DFT results

* Ti2WMoS8 (Pmm2): r2SCAN+rVV10 formation energy -1.20 eV per atom
* NbCo4Pt (F-43m): TM formation energy -0.22 eV per atom
* AgBiTe₂ (silver bismuth telluride) (P4/mmm): DFT-HSE06 density of states within about 0.4 eV of the Fermi level 0.327 states/eV per atom
* NiPb₃N₂O (P4/mmm): DFT (LDA) density of states within about 0.2 eV of the Fermi level 0.610 states/eV per atom, largest spin moment on one atom 0.000 μB
* TaZrSrBaO₆ (P4₂/mmc): GAM calculated band gap 0.00 eV
* YPd4Cu2Si (R-3m): DFT-r2SCAN volume 15.2 Å³ per atom
* Ca3Sc2O6 (I4/mmm): MACE-MPA-0 (machine-learned potential) lowest optical phonon at the zone centre (negative if imaginary) -110.3 cm⁻¹
* Nb₂PdS₆ (C2/m): BEEF-vdW density of states within about 0.2 eV of the Fermi level 0.162 states/eV per atom